When a single C-for-Ti substitution 5.1 Å under the mixed Si–Ti termination of TiSi(210) (axes b < c < a, C relaxes off the site) is calculated with r2SCAN+rVV10 on rescaled rev-vdW-DF2 geometries (remark: the same calculation in rev-vdW-DF2 missed its lab check on pure metals), the formation energy of substitutional C at the Ti site with respect to CH₄(g) − 2 H₂(g) and Ti(s) is 6.05 eV.